DFT results

DFT-PBEsol predicts that the (110) face of N2NiY2 (I4/mmm, No. 139) (thickness t = 9.7 Å) has a density of states within about 0.2 eV of the Fermi level of 0.201 states/eV per atom. MS-PBEl gives Sn3GeCSi7 (Cm) a density of states within about 0.4 eV of the Fermi level of 0.106 states/eV per atom.